{"formula": "FeSi-type RuSi", "sg": "P213", "case": "+1.5% biaxial strain in the (001) plane", "xc": "r²SCAN", "remark": "without LO-TO splitting", "maximum zone-center phonon frequency (no LO-TO splitting) [cm^-1]": 441}
{"formula": "HfZrO4", "sg": "I-4m2", "case": "+3% shear strain between [110] and [001]", "xc": "GGA-PBEsol", "remark": "without LO-TO splitting", "maximum zone-center phonon frequency (no LO-TO splitting) [cm^-1]": 629}
{"formula": "BaZn2PAs", "sg": "P3m1", "xc": "GGA-PBEsol", "remark": "without LO-TO splitting", "maximum zone-center phonon frequency (no LO-TO splitting) [cm^-1]": 255}
{"formula": "Si2GeSn", "sg": "No. 115", "xc": "GFN1-xTB (tight binding)", "remark": "without LO-TO splitting", "maximum zone-center phonon frequency (no LO-TO splitting) [cm^-1]": 351}
{"formula": "tantalum vanadium oxide Ta3VO8", "sg": "No. 65", "xc": "PET-OMat-S (machine-learned potential)", "remark": "without LO-TO splitting", "maximum zone-center phonon frequency (no LO-TO splitting) [cm^-1]": 757}
{"formula": "bismuth ruthenium oxide BiRuO3", "sg": "No. 161", "xc": "GGA-PBEsol", "remark": "without LO-TO splitting", "maximum zone-center phonon frequency (no LO-TO splitting) [cm^-1]": 557}
{"formula": "barium strontium tantalum oxide BaSrTa2O6", "sg": "No. 38", "xc": "MACE-MPA-0 (machine-learned potential)", "remark": "without LO-TO splitting", "maximum zone-center phonon frequency (no LO-TO splitting) [cm^-1]": 507}
{"formula": "Au2BrF", "sg": "No. 109", "xc": "r2SCAN+D3(BJ)-ATM", "remark": "without LO-TO splitting", "maximum zone-center phonon frequency (no LO-TO splitting) [cm^-1]": 399}
{"formula": "ruthenium iridium silicide RuIr3Si8", "sg": "No. 12", "xc": "PET-OMat-S (machine-learned potential)", "remark": "without LO-TO splitting", "maximum zone-center phonon frequency (no LO-TO splitting) [cm^-1]": 364}
{"formula": "TaGeC2", "sg": "No. 156", "xc": "PET-OMat-S (machine-learned potential)", "remark": "without LO-TO splitting", "maximum zone-center phonon frequency (no LO-TO splitting) [cm^-1]": 704}
{"formula": "zirconium vanadium silicide ZrVSi2", "sg": "No. 31", "xc": "LDA", "remark": "doubtful: differences from other cells or methods may come from unequal k-meshes, smearings or other settings; without LO-TO splitting", "maximum zone-center phonon frequency (no LO-TO splitting) [cm^-1]": 454}
{"formula": "sodium lanthanum tin oxide NaLaSn2O6", "sg": "No. 123", "xc": "GGA-PBE", "remark": "without LO-TO splitting", "maximum zone-center phonon frequency (no LO-TO splitting) [cm^-1]": 733}